Computed values

the dissociation of adsorbed N2O to adsorbed NO and N on Mo(110) with 2.3 preadsorbed acetylacetonate ligands per nm² (1.75 nm² cell, acac: acetylacetonate) was studied in harmonic transition-state theory on rev-vdW-DF2 (remark: this method missed its lab check on clean surfaces' barriers; the layer rearranges into a higher form than its reference, and a lower one may exist; an adsorbed state may be short-lived; it may split as it lands; the layer has a lower arrangement that the search missed; the barrier may be too high, as the path starts above the reactants' lowest state), where its log10 of the forward rate constant in s⁻¹ (200 °C) equals 5.0, its log10 of the forward rate constant in s⁻¹ (300 °C) equals 6.4 and its log10 of the forward rate constant in s⁻¹ (400 °C) equals 7.4.